Ba4Mg3 [I4/mmm, no. 139], Sr dopant on a Ba site (Sr_Ba) (4-fold site), 1 in 20 by r²SCAN -> substitution energy E_sub 0.00 eV
BeHg3S4 [P1, no. 1], Sb dopant on a Hg site (Sb_Hg) (site 3 of 3), 1 in 12 by HSE06 -> computed largest energy gap near the Fermi level 1.148 eV, computed energy gap between occupied and unoccupied states 0.000 eV
Mg2HgS3 [Fdd2], (010) surface, 6.1 Å film by HSE12 -> computed E_g^dir 3.736 eV
GePdSe3 [C2/m, no. 12], Ga dopant on a Ge site (Ga_Ge), 1 in 6 by r²SCAN (remark: doubtful: it includes the strain energy of another functional's geometry) -> substitution energy E_sub -0.10 eV
Cu4Ni4Rh [I4/mmm, no. 139] by WC -> density of states within about 0.2 eV of the Fermi energy 1.306 states/eV per atom, spin polarization around the Fermi energy -27.36 %, maximum local spin moment 0.206 μB
GeSe2Sn2Te2 [C2/m, no. 12] by PET-OMAD-S (machine-learned potential) -> polycrystalline transverse sound velocity 1.615 km s⁻¹, θ_D from the mean sound velocity 179.0 K
Rh4Sc4Y5 [I4/m, no. 87] by GGA-PBEsol -> density of states within about 0.4 eV of the Fermi energy 1.069 states/eV per atom
HgSe2Tl2 [Pbam, no. 55] by GGA-PBEsol -> volume 29.1 Å^3/atom
PtSi2Zr2(100) [P4/mbm, no. 127], 6.3 Å film by LDA -> E_vac − E_CBM 3.93 eV
ClLi [F-43m, no. 216] by B3PW91 -> computed largest energy gap near the Fermi level 7.802 eV, computed energy gap between occupied and unoccupied states 7.802 eV [experiment: ClLi (Fm-3m): band gap = 9.5 eV (approximate, exciton absorption not clearly separated, optical absorption)]
Fe3Mn3Ni [R3m, no. 160], Ru dopant on a Fe site (Ru_Fe) (next to 6 Fe, 5 Mn and 3 Ni), 1 in 12 by r2SCAN-L -> density of states within about 0.4 eV of the Fermi energy 1.141 states/eV per atom, spin polarization around the Fermi energy 10.69 %, total spin moment per cell 47.87 μB, maximum local spin moment 2.516 μB
S6TiZr2 [C2/m, no. 12], sheet, 1 layer by r2SCAN+D3(BJ) -> computed band gap E_g 0.96 eV
ZrV2Te6 [C2/m], sheet, 2 layers by r2SCAN+D3(BJ) -> cleavage energy 0.41 J/m²
Ag2SiTe3 [Cmc21, no. 36] by LDA -> ΔH_f 0.11 eV atom⁻¹
Al3Ca2Ir2(001) [C2/m, no. 12], 12.8 Å film by r2SCAN+rVV10 (remark: doubtful) -> density of states within about 0.2 eV of the Fermi energy 0.426 states/eV per atom
TlPdF3 [Pm-3m], neutral Tl-on-Pd antisite, 40-atom cell, from the pure elements by WC (remark: doubtful: it includes the strain energy of another functional's geometry) -> defect formation energy -1.49 eV
Hf3S3Se2Te, neutral Te-on-S antisite (Te_S) in a sheet, 36-atom cell by r²SCAN -> E_vac − E_CBM 4.91 eV
CdLi2Se4Si [I-42m, no. 121] by r²SCAN -> C44 19.29 GPa, Hill-averaged Poisson ratio 0.310, isotropic aggregate V_P 3.870 km s⁻¹, polycrystalline transverse sound velocity 2.032 km s⁻¹, θ_D from the mean sound velocity 234.9 K
Ti8FeCo3In4 [P1] by HSE06 (remark: doubtful: it includes the strain energy of another functional's geometry) -> ΔH_f -0.10 eV atom⁻¹
BaLaSi2(100) [Cmcm, no. 63], 11.4 Å film by r2SCAN+rVV10 -> density of states within about 0.2 eV of the Fermi energy 0.681 states/eV per atom
cubic Laves phase Cr2Ta by AM05 -> density of states within about 0.4 eV of the Fermi energy 1.072 states/eV per atom
HgMgSe2 [P21/m, no. 11], Ag dopant on a Hg site (Ag_Hg), 1 in 8 by mBJ -> computed largest energy gap near the Fermi level 0.952 eV, computed energy gap between occupied and unoccupied states 0.000 eV
B2Rh5Sc2Si [P4/mbm, no. 127], Bi dopant on a Si site (Bi_Si), 1 in 4 by GGA-PBEsol -> substitution energy E_sub 2.44 eV
Fe3GaGe2 [P6/mmm, no. 191], neutral B in an interstitial position (B_i), 36-atom cell by PBEsol+DMFT -> largest screened d-shell local moment in the paramagnetic phase 1.421 μB, maximum instantaneous local moment of a d shell 2.105 μB